Computed values

Within hybrid DFT (HSE06), Zr_Al-H_i in aluminium nitride (AlN) (charge -1, spin 1/2, about Cs symmetry, nucleus: Al with 4 N at 1.85 to 1.91 Å, 3.06 Å from the atom with the most spin) is found to have a ²⁷Al quadrupolar coupling constant of 1.53 MHz, a η_EFG of 0.65, a Voronoi spin population of the atom of 0.016 electrons, a net s-electron spin within the atom's projector augmented-wave sphere of 0.003 electrons and a d-projected spin magnetization within the atom's PAW sphere of 0.005 electrons.
N on O's site next to Zr on Al's site in α-Al2O3 (space group R-3c) (charge -1, spin 1/2, about C1 symmetry, nucleus: Al with 6 O at 1.80 to 2.02 Å, 3.21 Å from the atom with the most spin) was studied in hybrid DFT (HSE06), where its ²⁷Al quadrupolar coupling constant equals -4.76 MHz, its η_EFG equals 0.68, its Voronoi spin population of the atom equals 0.007 electrons, its net s-electron spin within the atom's projector augmented-wave sphere equals 0.001 electrons, its p contribution to the site's PAW-sphere spin magnetisation equals 0.001 electrons and its d-projected spin magnetization within the atom's PAW sphere equals 0.002 electrons.
Al_Hf-Cu_i in baddeleyite-type hafnium(IV) oxide (charge -1, spin 1/2, about C1 symmetry, nucleus: Al with 5 O at 1.84 to 2.00 Å and 1 Cu at 2.53 Å, part of the defect, 2.53 Å from the atom with the most spin) was studied in PBEsol on HSE06 geometries (remark: this charge is never the stable one), where its ²⁷Al quadrupolar coupling constant equals 6.36 MHz and its Voronoi spin population of the atom equals 0.000 electrons.
Within r2SCAN on HSE06 geometries, Al_Zr-N_O in baddeleyite (zirconium(IV) oxide) (charge +3, spin 1/2, on the O site with 3 Zr at a mean 2.09 Å, about C1 symmetry, nucleus: Al with 4 O at 1.81 to 1.89 Å and 1 N at 1.92 Å, part of the defect, 1.92 Å from the atom with the most spin) is found to have a ²⁷Al quadrupolar coupling constant of 10.6 MHz and a Voronoi spin population of the atom of 0.010 electrons.